{"formula": "Y4SiAsSe2", "sg": "P2/m", "xc": "r²SCAN", "mean Bader charge (Y) [e]": 1.77, "mean Bader charge (Si) [e]": -2.15, "mean Bader charge (As) [e]": -1.92, "mean Bader charge (Se) [e]": -1.50}
{"formula": "ScNi2Zn10", "sg": "Cmcm", "xc": "r²SCAN", "mean Bader charge (Sc) [e]": 1.57, "mean Bader charge (Ni) [e]": -0.50, "mean Bader charge (Zn) [e]": -0.06}
{"formula": "Fe3AuO", "sg": "Cmcm", "xc": "r²SCAN", "mean Bader charge (Fe) [e]": 0.74, "mean Bader charge (Au) [e]": -0.90, "mean Bader charge (O) [e]": -1.32}
{"formula": "K2TlTe2", "sg": "Ibam", "xc": "r²SCAN+rVV10", "mean Bader charge (K) [e]": 0.80, "mean Bader charge (Tl) [e]": 0.28, "mean Bader charge (Te) [e]": -0.95}
{"formula": "Bi2Sn2O7", "sg": "Cc", "xc": "r²SCAN", "mean Bader charge (Bi) [e]": 1.97, "mean Bader charge (Sn) [e]": 2.60, "mean Bader charge (O) [e]": -1.30}
{"formula": "La2ZnAl3", "sg": "Fmmm", "xc": "r²SCAN", "mean Bader charge (La) [e]": 1.31, "mean Bader charge (Zn) [e]": -1.02, "mean Bader charge (Al) [e]": -0.53}
{"formula": "BaLaCuTe3", "sg": "P21/m", "xc": "r²SCAN+rVV10", "mean Bader charge (Ba) [e]": 1.41, "mean Bader charge (La) [e]": 1.73, "mean Bader charge (Cu) [e]": 0.18, "mean Bader charge (Te) [e]": -1.11}
{"formula": "Rb3RuO3", "sg": "Cmcm", "xc": "r²SCAN", "mean Bader charge (Rb) [e]": 0.82, "mean Bader charge (Ru) [e]": 0.98, "mean Bader charge (O) [e]": -1.14}
{"formula": "Ti4PdZn3", "sg": "Pmma", "xc": "r²SCAN", "mean Bader charge (Ti) [e]": 1.06, "mean Bader charge (Pd) [e]": -1.62, "mean Bader charge (Zn) [e]": -0.87}
{"formula": "Sr2Ag5In5", "sg": "Pmmm", "xc": "r²SCAN", "mean Bader charge (Sr) [e]": 1.40, "mean Bader charge (Ag) [e]": -0.46, "mean Bader charge (In) [e]": -0.10}
{"formula": "Zr2Rh3Si4", "sg": "Cmce", "xc": "r²SCAN", "mean Bader charge (Zr) [e]": 1.58, "mean Bader charge (Rh) [e]": -1.25, "mean Bader charge (Si) [e]": 0.14}
{"formula": "C10H14B2Cl4N2O4Pd", "sg": "P-1", "xc": "r²SCAN+rVV10", "mean Bader charge (Cl) [e]": -0.56}
{"formula": "Ra3Sc2O5F2", "sg": "I4/mmm", "xc": "r²SCAN", "mean Bader charge (Ra) [e]": 1.61, "mean Bader charge (Sc) [e]": 2.06, "mean Bader charge (O) [e]": -1.43, "mean Bader charge (F) [e]": -0.89}
{"formula": "C14H11N2O11Tb", "sg": "P-1", "xc": "r²SCAN+rVV10", "mean Bader charge (N) [e]": -1.32, "mean Bader charge (H) [e]": 0.45, "mean Bader charge (Tb) [e]": 2.30, "mean Bader charge (C) [e]": 0.66, "mean Bader charge (O) [e]": -1.26}
{"formula": "Cu2V3W(PO4)6", "sg": "P1", "xc": "r²SCAN+U", "mean Bader charge (Cu) [e]": 1.14, "mean Bader charge (V) [e]": 2.14, "mean Bader charge (W) [e]": 3.07, "mean Bader charge (P) [e]": 3.90, "mean Bader charge (O) [e]": -1.47}
{"formula": "Ca2LaSnN", "sg": "P4/mmm", "xc": "r²SCAN", "mean Bader charge (Ca) [e]": 1.37, "mean Bader charge (La) [e]": 1.50, "mean Bader charge (Sn) [e]": -2.27, "mean Bader charge (N) [e]": -1.96}